First-principles data

HSE06 gives YSc2Hf3N6 (C2/m) a calculated band gap of 0.00 eV.

SCAN+rVV10 predicts that the (100) surface of YCo2Si2 (I4/mmm) (5.7 Å film) (remark: doubtful) has a density of states within about 0.2 eV of the Fermi level of 0.733 states/eV per atom.

HSE12s gives In at the Pd position (In_Pd) (13-fold site) in La2Rh2Pd4B (P4/mmm) (sublattice concentration 1/16) a density of states within about 0.4 eV of the Fermi level of 0.083 states/eV per atom.

MS-B86bl gives Re at the Si position (Re_Si) in A15 trimolybdenum silicide (sublattice concentration 1/8) (remark: doubtful: it includes the strain energy of another functional's geometry) a substitution energy of 2.05 eV.

PBEsol gives Au at the Ir position (Au_Ir) in L12 VIr3 (sublattice concentration 1/24) a density of states within about 0.4 eV of the Fermi level of 0.745 states/eV per atom.

rev-vdW-DF2 predicts that a nanosheet of As2SSe2 (R-3m) (3 ML) has an ionization energy of 5.37 eV.

HSE06 predicts that the (010) face of Ag2Au2AsF (Fdd2) (3.6 Å slab) has a calculated band gap of 1.76 eV.

LDA gives a nanosheet of MoReS3Te (Pm) (5 ML) (remark: doubtful: the cells may differ in a second way, such as a distortion that only some of them made, so their differences needn't come from the stated change) a density of states within about 0.2 eV of the Fermi level of 0.634 states/eV per atom.

r2SCAN gives MgAgF4 (P21/c) a formation energy of -2.52 eV/atom.

r2SCAN-L gives the (11-20) face of ordered Ba0.5Sr0.5F (R-3m) (8.8 Å slab) a density of states within about 0.2 eV of the Fermi level of 0.338 states/eV per atom.

r2SCAN+SOC gives the (101) surface of TaPt4 (I4/m) (13.3 Å film) (remark: doubtful: it includes the strain energy of another functional's geometry) a surface energy of 2.38 J/m2.

PBEsol+DMFT predicts that a neutral B interstitial in Mn2Rh6B (Fm-3m) (36-atom cell) has a largest lasting moment of a d shell in the paramagnet of 3.911 μB and a largest instantaneous moment of a d shell of 4.029 μB.

SevenNet-l3i5 (machine-learned potential) predicts that InGaAlP3 (Cmc21) has a bulk modulus of 68 GPa.

PBEsol gives HfTa4VC4 (P2/m) (remark: doubtful: it relaxed to a cell whose proportions differ from the given one's by over 8%) a density of states within about 0.4 eV of the Fermi level of 0.322 states/eV per atom.

PBEsol predicts that Cd substituting for Pd (13-fold site) in Pd8SnAs2 (P-1) (1 in 24) has a substitution energy of 0.04 eV.

MACE-MPA-0 (machine-learned potential) gives FeNiMn12Pd2 (Amm2) a bulk modulus of 119 GPa.

r2SCAN gives a neutral V vacancy in VMn2Al5 (I4/mmm) (32-atom cell) (remark: doubtful) a mean outward shift of the defect site's first shell of neighbours of -0.001 Å and a largest shift of a host atom of 0.027 Å.

r2SCAN gives Ga7BAs4Sb4 (Amm2) a lattice constant a of 4.092 Å, a lattice constant b of 8.185 Å and a lattice constant c of 23.21 Å.

RS-DDH gives CaMg3C4O12 (R32) a calculated widest gap near the Fermi level of 9.077 eV and a calculated gap between filled and empty levels of 9.077 eV.

PBEsol predicts that Ag3Sb (P63/mmc) has an elastic constant C33 of 138.4 GPa, an elastic constant C44 of 25.43 GPa, a Poisson's ratio (Hill average) of 0.401, a longitudinal speed of sound in a polycrystal of 3.589 km/s, a transverse speed of sound in a polycrystal of 1.456 km/s and an elastic Debye temperature of 185.2 K.

HSE06 gives the (110) face of HfPdAgAl (F-43m) (6.8 Å slab) a work function of 4.26 eV.

LDA gives D019 Ti3Sn (P63/mmc) a formation energy of -0.36 eV/atom.

BEEF-vdW predicts that the (11-20) face of La2Ni2GeSi (P-6m2) (4.1 Å slab) (remark: doubtful: it includes the strain energy of another functional's geometry) has a surface energy of 1.27 J/m2.

r2SCAN gives Al at the Ge position (Al_Ge) in Mn3Fe2Ge3 (P63/mcm) (sublattice concentration 1/12) a density of states within about 0.4 eV of the Fermi level of 0.469 states/eV per atom, a spin polarisation near the Fermi level of -33.78 %, a net spin moment of the cell of 54.7 μB and a largest spin moment on one atom of 3.424 μB.